First-principles data

InGaZnO₄ (space group No. 10), missing O atom adjacent to substitutional N on the O site, cation-ordered cell, minimum-energy defect configuration for every charge state by DFT (r2SCAN) (remark: the pair may not be bound; the supercell may bias an open shell's anisotropy; not checked against measurements) → slope of the formation energy with tensile biaxial strain in the (001) plane (charge +2, Fermi level at the valence band top) 40 meV/%, slope of the formation energy with tensile strain under uniaxial stress along [100] (charge +2, Fermi level at the valence band top) -5 meV/%
clean Si0.75Ge0.25(001)-2×1, strained to the lattice of Si (−1.0%), reaction Si2H6(g) → Si2H5* + H* (dissociative adsorption; Si2H5 goes to the Ge atom and H to the Si atom) at the two atoms of one dimer (bare Si and bare Ge), 2.36 nm² cell by transition-state theory on r2SCAN+rVV10 (remark: this method missed its lab check on barriers; one random arrangement of the alloy) → log10 of the rate constant of crossing the barrier in s⁻¹ (from the adsorbed state, 800 °C) 10.4, log10 of the rate constant of crossing the barrier in s⁻¹ (from the adsorbed state, 1000 °C) 10.6
adsorbed bismuth cluster of 4 atoms on clean monoclinic HfO₂(1̄11), most favorable adsorption geometry found, cluster unreacted with the surface by rev-vdW-DF2 (remark: the same calculation in r2SCAN+rVV10 missed its lab check) → binding energy per atom against isolated adatoms (positive if bound) 1.43 eV, energy to detach one atom as an isolated adatom 2.05 eV, binding energy per atom against free atoms (positive if bound) 2.50 eV, energy to split into adsorbed clusters of 2 and 2 atoms 1.84 eV
Al-for-Hf substitution in a monoclinic HfO₂(010) stack with TiN(001) electrodes on both sides, in the m-HfO₂ dielectric, 10.7 Å from the terminating plane of the electrode at interface 1, first shell of 7 O, density per area 9.4×10¹³ cm⁻² by DFT (r2SCAN) (remark: one site in one model; not checked against measurements) → formation energy at the electrode's Fermi level (against fcc Al and hcp Hf) 1.64 eV
amorphous In-Ga-Zn-O (In:Ga:Zn = 3:1:2), In atom (bonded to 5 O and 1 H; to 5 O without the defect; 1.90 Å from the defect) at interstitial H (charge -1; as H on metal; nearest metals Zn at 1.8 Å, In at 1.9 Å, In at 2.8 Å, Zn at 3.1 Å and Ga at 3.3 Å) by LAK on r2SCAN geometries (remark: such values missed their lab check, which had only other elements; a learned potential made the glass; usually not the lowest form at this charge) → quadrupole coupling C_Q of ¹¹⁵In 250 MHz
Si₂₇C₁₈O₄₅H₅₄ supercell representing low-k OSG (SiCOH) with 2 terminal methyls per 3 Si, reaction Si-CH3 + HCl → Si-Cl + CH4 of one molecule with one Si-CH3 bond, one representative 1.84 Å Si–C bond, first shell of attacked Si: 3 O + 1 C, of leaving C: 3 H + 1 Si at 111°, 111° and 111° from the bond, values at the reaction saddle point by r2SCAN+rVV10 (remark: the glass is a bond-switching model) → Bader charge of the attacked Si 3.17 e, Bader charge of the leaving C -0.55 e, Bader charge of the molecule's Cl -0.67 e, Bader charge of the transferred H 0.17 e
gas-phase reaction AsPh3 → AsPh2 + Ph by PBE0-D3(BJ) (remark: not checked against measurements) → bond dissociation enthalpy at 298 K 299.4 kJ/mol, reaction entropy at 298 K and 1 bar 201 J/(mol K)
self-trapped holes (a peroxide at charge +2) in amorphous Ga-Zn oxide (Ga:Zn = 2:1), on atoms within a few Å of an O site at the top of the valence band, originally bonded to Ga at 1.85 Å, Zn at 1.91 Å, Zn at 1.94 Å by DD-PBE0 (remark: a learned potential made the glass; not checked against measurements, and a related check on crystals missed; a single hole may be bound too weakly; one site in one model) → transition level below conduction band (+2/+1) 2.81 eV, transition level below conduction band (+1/0) 3.87 eV, transition level above valence band (+2/+1) 1.84 eV, transition level above valence band (+1/0) 0.79 eV
beta-Si₃N₄, H in an interstitial position adjacent to substitutional Al on the Si site, charge -1, spin 1/2, about Cs symmetry, nucleus: Si with 4 N at 1.73 to 1.74 Å, 2.74 Å from the atom with the most spin by DD-PBE0 on HSE06 geometries (remark: this charge is never the stable one; the isotropic part lacks core polarization) → isotropic ²⁹Si hyperfine coupling a -2.14 MHz, axial ²⁹Si hyperfine coupling b (A∥ = a + 2b) -0.48 MHz
an isolated pair of neutral H and Ar atoms, lowest electronic state found, the interaction energy over the bare nuclei's repulsion by scalar-relativistic r2SCAN (remark: not checked against measurements) → screening function (0.6 Å apart) 0.0927, screening function (0.7 Å apart) 0.0644, screening function (0.8 Å apart) 0.0459, screening function (0.9 Å apart) 0.0339, screening function (1 Å apart) 0.0259, screening function (1.1 Å apart) 0.0204
bare rutile SnO2(110), ordered monolayer of the thiol C18H38S (R-SH → RS* + H*, R = octadecyl, H* on a surface anion) by optB88-vdW on rev-vdW-DF2 geometries (remark: not checked against measurements; sensitive to the slab's thickness; a small difference, which magnifies errors) → reaction energy per added molecule (on going from 2.33 to 3.11 per nm², negative if favourable) -3.6 eV
the gas-phase reaction AsMe2(NHMe) → AsMe2 + NHMe by ωB97M-V//PBE0-D3(BJ) (remark: not checked against measurements) → bond dissociation enthalpy at 298 K 260.7 kJ/mol, Gibbs energy of reaction at 298 K and 1 bar 208 kJ/mol, Gibbs energy of reaction at 500 K and 1 bar 172 kJ/mol, Gibbs energy of reaction at 700 K and 1 bar 136 kJ/mol
ZnO (P63mc) with Mg on 6.25% of the Zn sites (2.6×10²¹ cm⁻³), periodic array of neutral dopants, at the undoped r2SCAN lattice, no spin-orbit coupling by TASK on r2SCAN geometries (remark: not checked against measurements) → dopant scattering potential for electrons (rms matrix element times cell volume, between states 0.60 Å⁻¹ apart and 1.05 eV from the band edge) 32 eV Å³
Si, C in an interstitial position adjacent to a substitutional In dopant, charge 0, spin 1/2, about Cs symmetry, nucleus: Si with 1 C at 1.80 Å, 3 Si at 2.33 to 2.48 Å and 1 In at 3.02 Å, 1.8 Å from the atom with the most spin by PBEsol on HSE06 geometries (remark: sensitive to the k-mesh) → net spin on the atom (in its Voronoi cell) 0.007 electrons
Al/Sc-terminated Al₃Sc(111) with adsorbed CH₃NH₂ by detailed balance with unit sticking on r2SCAN+rVV10//rev-vdW-DF2 (remark: the same calculation in rev-vdW-DF2 missed its lab check on binding energies) → log10 of the desorption rate constant in s⁻¹ (200 °C) 3.9, log10 of the desorption rate constant in s⁻¹ (300 °C) 6.0, log10 of the desorption rate constant in s⁻¹ (400 °C) 7.4
Ga-doped layered hexagonal Al₀.₈₃Sc₀.₁₇N (8.33% of cation sites, layers held flat), unstressed, disorder represented by a single Al₃₆Sc₈Ga₄N₄₈ quasirandom cell by DFT (r2SCAN) → lattice constant a 3.366 Å, lattice constant c 4.254 Å